Simulation summary

Crystal  Symmetry  Case  Functional  Remark  Result
CaPdSn2  Cmcm  r2SCAN structure, axes a < c < b  r2SCAN + Boltzmann transport with a constant mean free path  this method missed its lab check; the bands' parts of the mean Hall coefficient nearly cancel, so unequal scattering could change even its sign  apparent carrier density from the size of the mean Hall coefficient at 295 K 3.91 ×10²² cm⁻³; Hall mobility at 295 K per nm of mean free path 0.891 cm²/(V s)
Bi₃Se₄  R3̄m  crystal structure from r2SCAN  PBEsol + Boltzmann transport with a constant mean free path  the same calculation in r2SCAN missed its lab check; without dispersion, so weakly bound layers or chains may lie too far apart; so anisotropic that a polycrystal's value can lie far from the mean  apparent carrier density from the size of the mean Hall coefficient at 295 K 1.26 ×10²² cm⁻³; Hall mobility at 295 K per nm of mean free path 1.50 cm²/(V s)
LaRh3Ga2  P6/mmm  r2SCAN structure  PBEsol + Boltzmann transport with a constant mean free path  the same calculation in r2SCAN missed its lab check; may not be converged; so anisotropic that a polycrystal's value can lie far from the mean  apparent carrier density from the size of the mean Hall coefficient at 295 K 1.88 ×10²² cm⁻³; Hall mobility at 295 K per nm of mean free path 2.88 cm²/(V s)
ZrAu₄  Pnma  after r2SCAN structural relaxation, unit cell with b < a < c  HSE06 + Boltzmann transport with a constant mean free path  the same calculation in r2SCAN missed its lab check  apparent carrier density from the size of the mean Hall coefficient at 295 K 4.23 ×10²² cm⁻³; Hall mobility at 295 K per nm of mean free path 0.693 cm²/(V s)
Y₂Ni₂In  Cmmm  r2SCAN-relaxed structure, c < a < b  PBEsol + Boltzmann transport with a constant mean free path  the same calculation in r2SCAN missed its lab check; so anisotropic that a polycrystal's value can lie far from the mean  apparent carrier density from the size of the mean Hall coefficient at 295 K 10.4 ×10²² cm⁻³; Hall mobility at 295 K per nm of mean free path 0.420 cm²/(V s)
LaIr3  R-3m  r2SCAN structure  HSE06 + Boltzmann transport with a constant mean free path  the same calculation in r2SCAN missed its lab check  apparent carrier density from the size of the mean Hall coefficient at 295 K 2.83 ×10²² cm⁻³; Hall mobility at 295 K per nm of mean free path 1.25 cm²/(V s)
skutterudite BaPt₄Ge₁₂  -  crystal structure from r2SCAN  LAK + Boltzmann transport with a constant mean free path  the same calculation in r2SCAN missed its lab check  apparent carrier density from the size of the mean Hall coefficient at 295 K 1.21 ×10²² cm⁻³; Hall mobility at 295 K per nm of mean free path 2.68 cm²/(V s)
TiRe  Pm3̄m  crystal structure from r2SCAN  r2SCAN + Boltzmann transport with a constant mean free path  this method missed its lab check  apparent carrier density from the size of the mean Hall coefficient at 295 K 3.65 ×10²² cm⁻³; Hall mobility at 295 K per nm of mean free path 2.73 cm²/(V s)
Zr5Pd9P7  Amm2  r2SCAN structure, axes a < c < b  HSE06 + Boltzmann transport with a constant mean free path  the same calculation in r2SCAN missed its lab check  apparent carrier density from the size of the mean Hall coefficient at 295 K 0.801 ×10²² cm⁻³; Hall mobility at 295 K per nm of mean free path 1.47 cm²/(V s)
rock salt zirconium monophosphide  -  crystal structure from r2SCAN  PBEsol + Boltzmann transport with a constant mean free path  the same calculation in r2SCAN missed its lab check  apparent carrier density from the size of the mean Hall coefficient at 295 K 3.45 ×10²² cm⁻³; Hall mobility at 295 K per nm of mean free path 1.88 cm²/(V s)
L12 TiIr3  Pm-3m  r2SCAN structure  LAK + Boltzmann transport with a constant mean free path  the same calculation in r2SCAN missed its lab check  apparent carrier density from the size of the mean Hall coefficient at 295 K 3.37 ×10²² cm⁻³; Hall mobility at 295 K per nm of mean free path 2.20 cm²/(V s)
LiCaGe₂  Pnma  after r2SCAN structural relaxation, unit cell with b < a < c  r2SCAN + Boltzmann transport with a constant mean free path  this method missed its lab check; so anisotropic that a polycrystal's value can lie far from the mean  apparent carrier density from the size of the mean Hall coefficient at 295 K 0.845 ×10²² cm⁻³; Hall mobility at 295 K per nm of mean free path 2.54 cm²/(V s)
YRhSn  P6̄2m  crystal structure from r2SCAN  LAK + Boltzmann transport with a constant mean free path  the same calculation in r2SCAN missed its lab check; so anisotropic that a polycrystal's value can lie far from the mean  apparent carrier density from the size of the mean Hall coefficient at 295 K 1.75 ×10²² cm⁻³; Hall mobility at 295 K per nm of mean free path 1.77 cm²/(V s)
Zr₂Ni₃Si₄  Cmce  r2SCAN-relaxed structure, a < c < b  HSE06 + Boltzmann transport with a constant mean free path  the same calculation in r2SCAN missed its lab check; so anisotropic that a polycrystal's value can lie far from the mean  apparent carrier density from the size of the mean Hall coefficient at 295 K 1.59 ×10²² cm⁻³; Hall mobility at 295 K per nm of mean free path 1.91 cm²/(V s)
PtAg3  Pm-3m  r2SCAN structure  LAK + Boltzmann transport with a constant mean free path  the same calculation in r2SCAN missed its lab check  apparent carrier density from the size of the mean Hall coefficient at 295 K 10.5 ×10²² cm⁻³; Hall mobility at 295 K per nm of mean free path 0.557 cm²/(V s)
LaPd₂Si₂  I4/mmm  crystal structure from r2SCAN  r2SCAN + Boltzmann transport with a constant mean free path  this method missed its lab check; the bands' parts of the mean Hall coefficient nearly cancel, so unequal scattering could change even its sign  apparent carrier density from the size of the mean Hall coefficient at 295 K 10.7 ×10²² cm⁻³; Hall mobility at 295 K per nm of mean free path 0.479 cm²/(V s)
SrTl2  P63/mmc  r2SCAN structure  HSE06 + Boltzmann transport with a constant mean free path  the same calculation in r2SCAN missed its lab check  apparent carrier density from the size of the mean Hall coefficient at 295 K 0.218 ×10²² cm⁻³; Hall mobility at 295 K per nm of mean free path 6.35 cm²/(V s)
PdTeI  P4₂/mmc  crystal structure from r2SCAN  LAK + Boltzmann transport with a constant mean free path  the same calculation in r2SCAN missed its lab check; without dispersion, so weakly bound layers or chains may lie too far apart; so anisotropic that a polycrystal's value can lie far from the mean; numerically unsure, as it hardly conducts in one direction  apparent carrier density from the size of the mean Hall coefficient at 295 K 0.0838 ×10²² cm⁻³
BaAu₂In₂  Pnma  after r2SCAN structural relaxation, unit cell with b < a < c  HSE06 + Boltzmann transport with a constant mean free path  the same calculation in r2SCAN missed its lab check; so anisotropic that a polycrystal's value can lie far from the mean  apparent carrier density from the size of the mean Hall coefficient at 295 K 2.14 ×10²² cm⁻³; Hall mobility at 295 K per nm of mean free path 1.47 cm²/(V s)
YPdGa₂  Cmcm  r2SCAN-relaxed structure, a < c < b  r2SCAN + SOC + Boltzmann transport with a constant mean free path  the same calculation in r2SCAN missed its lab check  apparent carrier density from the size of the mean Hall coefficient at 295 K 1.49 ×10²² cm⁻³; Hall mobility at 295 K per nm of mean free path 2.62 cm²/(V s)
TaNiB₂  Pnma  after r2SCAN structural relaxation, unit cell with b < a < c  LAK + Boltzmann transport with a constant mean free path  the same calculation in r2SCAN missed its lab check; so anisotropic that a polycrystal's value can lie far from the mean  apparent carrier density from the size of the mean Hall coefficient at 295 K 1.15 ×10²² cm⁻³; Hall mobility at 295 K per nm of mean free path 2.45 cm²/(V s)
Mo₂As₃  C2/m  r2SCAN-optimized geometry with lattice parameters b < c < a  LAK + Boltzmann transport with a constant mean free path  the same calculation in r2SCAN missed its lab check; so anisotropic that a polycrystal's value can lie far from the mean  apparent carrier density from the size of the mean Hall coefficient at 295 K 0.987 ×10²² cm⁻³; Hall mobility at 295 K per nm of mean free path 1.74 cm²/(V s)
Heusler Ni₂TaAl  -  crystal structure from r2SCAN  HSE06 + Boltzmann transport with a constant mean free path  the same calculation in r2SCAN missed its lab check; the lattice has imaginary phonons at 295 K in one or more functionals  apparent carrier density from the size of the mean Hall coefficient at 295 K 1.95 ×10²² cm⁻³; Hall mobility at 295 K per nm of mean free path 2.43 cm²/(V s)
alpha-ThSi2-type lanthanum disilicide  I4₁/amd  crystal structure from r2SCAN  HSE06 + Boltzmann transport with a constant mean free path  the same calculation in r2SCAN missed its lab check  apparent carrier density from the size of the mean Hall coefficient at 295 K 7.05 ×10²² cm⁻³; Hall mobility at 295 K per nm of mean free path 0.601 cm²/(V s)